a Si dangling bond (backed by three Si) near the interface of HfO2 on Si(001), 0.6 Å into the Si from interface 1, the upper (001) face of Si against HfO2, total charge +1, reaction: Si-H → bare Si + H in a nearby bond | r2SCAN + harmonic transition-state theory (remark: one path at one site in one model; only H's modes are counted; no tunnelling; the same calculation in HSE06 missed its lab check) | factor by which the reverse reaction is faster with hydrogen than with deuterium at 125 °C 1.7 | factor by which the reverse reaction is faster with hydrogen than with deuterium at 400 °C 1.5